DFT results

With PBEsol + Landauer transport, we obtain for N_i at the (110) twin boundary in NiSi (MnP structure) (boundary loaded with 1.47 solute atoms per nm²) (remark: the same calculation in r2SCAN missed its lab check on pure metals' clean boundaries; may not be converged) an excess specific resistance relative to the clean boundary of 0.58 fΩ m², a RA of 1.73 fΩ m², an average reflection probability R of 51.6 % and an area-normalized Landauer conductance of 0.2984 ×10¹⁵ S/m².
Calculations on Cu_Al at the Σ5(210)[001] STGB in NiAl (CsCl structure) (boundary loaded with 5.45 solute atoms per nm²) with r²SCAN + Landauer transport (remark: this method missed its lab check on pure metals' clean boundaries; may not be converged) yield an excess specific resistance relative to the clean boundary of 0.15 fΩ m², a RA of 0.968 fΩ m², an average reflection probability R of 49.6 % and an area-normalized Landauer conductance of 0.5126 ×10¹⁵ S/m².
Calculations on Ta-decorated Σ3 (111)[1$\bar{1}$0] STGB of BCC W (occupying W lattice sites, 2.87 solutes per nm²) with LAK + Landauer transport (remark: the same calculation in r2SCAN missed its lab check on pure metals' clean boundaries; the functionals differ widely on the added resistance; may not be converged) yield an excess specific resistance relative to the clean boundary of 0.020 fΩ m², a RA of 1.69 fΩ m², an average reflection probability R of 55.5 % and an area-normalized Landauer conductance of 0.3280 ×10¹⁵ S/m².
Calculations on Mo_Al at the Σ5(210)[001] STGB in RuAl (CsCl structure) (boundary loaded with 0.84 solute atoms per nm²) with r²SCAN + Landauer transport (remark: this method missed its lab check on pure metals' clean boundaries; the solute hardly binds there; the solute's site lies off the boundary plane; may not be converged) yield an excess specific resistance relative to the clean boundary of 0.13 fΩ m², a RA of 1.94 fΩ m², an average reflection probability R of 72.2 % and an area-normalized Landauer conductance of 0.3720 ×10¹⁵ S/m².
With PBEsol + spin-orbit coupling + Landauer transport, we obtain for zinc at the symmetric [$\bar{1}$11] tilt boundary Σ7 (321) of fcc iridium (occupying Ir lattice sites, 1.21 solutes per nm²) (remark: the same calculation in r2SCAN missed its lab check on pure metals' clean boundaries; may not be converged) an excess specific resistance relative to the clean boundary of 0.016 fΩ m², a RA of 0.759 fΩ m², an average reflection probability R of 59.2 % and an area-normalized Landauer conductance of 0.7802 ×10¹⁵ S/m².
Calculations on Ag at the Σ5 twist boundary on the (001) plane of bcc Mo (occupying Mo lattice sites, 2.01 solutes per nm²) with PBEsol + Landauer transport (remark: the same calculation in r2SCAN missed its lab check on pure metals' clean boundaries; may not be converged) yield an excess specific resistance relative to the clean boundary of 0.14 fΩ m², a RA of 1.21 fΩ m², an average reflection probability R of 60.6 % and an area-normalized Landauer conductance of 0.5018 ×10¹⁵ S/m².
With r²SCAN + Landauer transport, we obtain for Mg at the Σ3 (111)[1-10] symmetric tilt grain boundary (coherent twin) in fcc Al (substituting for Al, 2.89 solute atoms per nm²) (remark: this method missed its lab check on pure metals' clean boundaries; the solute hardly binds there; the solute's site lies off the boundary plane; may not be converged) an excess specific resistance relative to the clean boundary of 0.018 fΩ m², a RA of 0.154 fΩ m², an average reflection probability R of 17.7 % and an area-normalized Landauer conductance of 1.150 ×10¹⁵ S/m².
Calculations on Ru-for-Si substitution at the (131) twin boundary of C54-TiSi$_{2}$ (1.37 solute atoms nm⁻², cell setting with a shortest and c longest) with PBEsol + Landauer transport (remark: the same calculation in r2SCAN missed its lab check on pure metals' clean boundaries; may not be converged) yield an excess specific resistance relative to the clean boundary of 0.11 fΩ m², a RA of 2.03 fΩ m², an average reflection probability R of 55.8 % and an area-normalized Landauer conductance of 0.2753 ×10¹⁵ S/m².